Simulation summary

crystal & symmetry & case & functional & remark & result \\
\hline
AlCo & Pm-3m, no. 221 & under a constant hydrostatic pressure of 4 GPa, in tension along [100], other stresses relaxed, stress and strain counted from the hydrostatic state & DFT (r2SCAN) & run without spin, though a magnetic state lies lower at the highest stress; past the first instability in r2SCAN & true tensile stress (at 57.5% tensile strain) 51.8 GPa; true tensile stress (at 60% tensile strain) 52.4 GPa; true tensile stress (at 62.5% tensile strain) 52.7 GPa; true tensile stress (at 65% tensile strain) 52.7 GPa; true tensile stress (at 67.5% tensile strain) 52.4 GPa; true tensile stress (at 70% tensile strain) 51.9 GPa \\
2H-AlN & - & zirconium–scandium defect pair ($\mathrm{Zr_{Al}}$–$\mathrm{Sc_{Al}}$), charge -1, spin 1, about Cs symmetry, nucleus: Zr with 5 N at 2.09 to 2.71 Å, part of the defect and with the most spin & hybrid DFT (HSE06) & - & net spin on the atom (in its Voronoi cell) 0.845 electrons; net s spin on the atom (in its PAW sphere) 0.055 electrons; net d spin on the atom (in its PAW sphere) 0.539 electrons; net f spin on the atom (in its PAW sphere) 0.002 electrons \\